Computed values

1. interstitial H near the interface of SiO2 on relaxed Si0.25Ge0.75(001), 0.6 Å into the Si0.25Ge0.75 from interface 2, bonded to 2 Si at charge +1, bonded to 1 Si at charge -1: TASK (remark: one site in one model; a metastable level in HSE06; its rebonding leaves an atom further out short of a bond; the same calculation in HSE06 missed its lab check) transition level above valence band of Si0.25Ge0.75 (+1/0) 0.40 eV